Simulation summary

| Formula | System | Method | Remark | Electric quadrupole coupling constant C_Q of the O-17 nucleus [MHz] |
|---|---|---|---|---|
| amorphous InGaZnO4 (cooled at 3 K/ps) | O atom (bonded to 3 In and 1 Ga at 1.85 to 2.29 Å), defect-free, quenched sample 5 | HSE06 on r2SCAN geometries | such values missed their lab check; a learned potential made the glass | 3.08 |